We ran DFT (LDA) on cubic Nb6RhAu intermetallic (Pm-3) (remark: doubtful: it includes the strain energy of another functional's geometry) and found that its Nb3Rh–Nb3Au mixing energy (Pm-3n endmembers as reference) is -2.486 meV atom⁻¹.